Calculated properties

Compound  Symmetry  Case  Theory  Surface energy [J/m2]
BPSe4  I-4  (100) surface plane, t_film = 8.4 Å  r2SCAN  0.53